Computed values

r2SCAN gives Mn$_{2}$Pt$_{3}$Rh$_{3}$ (space group Pmmm, no. 47) a manganese 3d density of states at the Fermi energy per eV per manganese atom of 0.30, a rhodium 4d density of states at the Fermi energy per eV per rhodium atom of 0.91 and a platinum 5d density of states at the Fermi energy per eV per platinum atom of 0.48.
r2SCAN predicts that Cu2SbAs (space group Amm2) has a copper 3d density of states at the Fermi energy per eV per copper atom of 0.14, an antimony 5s density of states at the Fermi energy per eV per antimony atom of 0.050, an antimony 5p density of states at the Fermi energy per eV per antimony atom of 0.50, an arsenic 4s density of states at the Fermi energy per eV per arsenic atom of 0.043 and an arsenic 4p density of states at the Fermi energy per eV per arsenic atom of 0.43.
r2SCAN gives Mn$_{3}$S$_{6}$Tl$_{2}$ (space group C2/m, no. 12) a thallium 6s density of states at the Fermi energy per eV per thallium atom of 0.058, a thallium 6p density of states at the Fermi energy per eV per thallium atom of 0.17, a manganese 3d density of states at the Fermi energy per eV per manganese atom of 0.43 and a sulfur 3p density of states at the Fermi energy per eV per sulfur atom of 0.37.
r2SCAN gives Ag$_{2}$Ga$_{13}$ (space group R$\bar{3}$m, no. 166) a silver 4d density of states at the Fermi energy per eV per silver atom of 0.061, a gallium 4s density of states at the Fermi energy per eV per gallium atom of 0.080 and a gallium 4p density of states at the Fermi energy per eV per gallium atom of 0.25.